Crystal; Symmetry; System; Method; Theoretical minimum direct band gap [eV]
Al5PAs4; Cm; on the lattice of Ga5PAs4; r²SCAN; 2.277